Simulation summary

Task: estimate the RPBE result for Au diffusion along the Σ11 (113)[1-10] symmetric tilt grain boundary in fcc Cu (remark: the same calculation in r2SCAN missed its lab check).
Answer: segregation energy relative to the most stable site in bulk Cu (negative = favourable) -0.20 eV